Computed values

We ran ωB97M-V/SMD//B3LYP-D4 on the first intermediate in the aqueous cleavage of the Sn-O bond of Sn(OH)3-OSn(OH)2CH3 (a cluster model of a tin-oxo resist) by H2O2 (keeping its O-O bond) (3 further explicit waters, etchant at 1 mol/L, a path on which the metal first binds the new group; at this point: with the bond whole and a new group other than water on the metal) and found that its Sn–O(leaving group) Wiberg bond index is 0.40.